1. AuNi3CsS2 in R-3m, rhombohedral: r2SCAN meta-GGA calculated band gap Eg 0.00 eV
2. MnCl2 in P42/mnm: r2SCAN+rVV10 calculated band gap Eg 2.94 eV
3. Zn3Ge2Te5 in R3m, rhombohedral: HSE06 hybrid DFT calculated band gap Eg 1.57 eV
4. YGaGeO5 in Pbam: r2SCAN meta-GGA calculated band gap Eg 4.23 eV